First-principles data

KRhSe2 in R-3m, +2% uniaxial strain along [0001] | HSE06 | cell volume per atom: 23.0 Å^3/atom
Pb2MoWO8 in I-4 | WC (remark: doubtful: it includes the strain energy of another functional's geometry) | heat of formation: -1.89 eV atom⁻¹